Simulation summary

| Compound | Space group | System | Theory | Migration energy for three-dimensional diffusion [eV] |
|---|---|---|---|---|
| 2H-NbS2 | P63/mmc | S migration by the vacancy mechanism, charge: -2, path: the easiest that leads in all three directions | r2SCAN+rVV10 on a learned potential's paths | 3.01 |
| pyrochlore Y₂Ti₂O₇ | - | oxygen vacancy diffusion, ion charge: -2, path: the easiest that leads in all three directions | r2SCAN on a learned potential's paths | 0.31 |